Simulation summary

triclinic Sc₂Si₃O₉ (P1̄) by an optimally tuned hybrid (PBE-based) -> computed lowest direct band gap minus fundamental band gap from the optimally tuned hybrid 0.17 eV, tuned fraction of short-range exact exchange 32.1 %, WF spread Ω for the orbital used to tune the hybrid 0.88 Å²
orthorhombic LaGaN₂ (P2₁2₁2₁) by an optimally tuned hybrid (PBE-based, with a spin-orbit correction) -> computed lowest direct band gap minus fundamental band gap from the optimally tuned hybrid 0.04 eV
CuAu-ordered In₀.₅Ga₀.₅P (P4̄m2) by an optimally tuned hybrid (PBE-based, with a spin-orbit correction) -> computed lowest direct band gap minus fundamental band gap from the optimally tuned hybrid 0.00 eV
monoclinic BaPtH₃ (C2/c) by an optimally tuned hybrid (PBE-based, with a spin-orbit correction) -> computed lowest direct band gap minus fundamental band gap from the optimally tuned hybrid 0.51 eV
chalcopyrite AgGaTe₂ by an optimally tuned hybrid (PBE-based, with a spin-orbit correction) -> computed lowest direct band gap minus fundamental band gap from the optimally tuned hybrid 0.00 eV
NaCaWReO8 (I-4) by an optimally tuned hybrid (PBE-based, with a spin-orbit correction) -> computed lowest direct band gap minus fundamental band gap from the optimally tuned hybrid 0.05 eV
chalcopyrite CdGeP2 (I-42d) by an optimally tuned hybrid (PBE-based, with a spin-orbit correction) -> computed lowest direct band gap minus fundamental band gap from the optimally tuned hybrid 0.00 eV
trigonal NaIrSe₂ (P3̄m1) by an optimally tuned hybrid (PBE-based, with a spin-orbit correction) -> computed lowest direct band gap minus fundamental band gap from the optimally tuned hybrid 0.13 eV
monoclinic P₂O₅ (C2/c) by an optimally tuned hybrid (PBE-based) -> computed lowest direct band gap minus fundamental band gap from the optimally tuned hybrid 0.06 eV, tuned fraction of short-range exact exchange 34.5 %, WF spread Ω for the orbital used to tune the hybrid 0.77 Å²
cubic LiZrRhSn (F4̄3m) by an optimally tuned hybrid (PBE-based, with a spin-orbit correction) -> computed lowest direct band gap minus fundamental band gap from the optimally tuned hybrid 0.54 eV
LuCuO2 (P63/mmc) by an optimally tuned hybrid (PBE-based, with a spin-orbit correction) -> computed lowest direct band gap minus fundamental band gap from the optimally tuned hybrid 0.15 eV
In2TiSe5 (P-1) by an optimally tuned hybrid (PBE-based, with a spin-orbit correction) -> computed lowest direct band gap minus fundamental band gap from the optimally tuned hybrid 0.04 eV